Calculated properties

According to HSE06, Mg38GeO40 [Pm] has a magnetic moment of 0.00 μB/atom.
According to r2SCAN, TiV4Ge3 [I4/mcm] has a volume of 14.5 Å³/atom.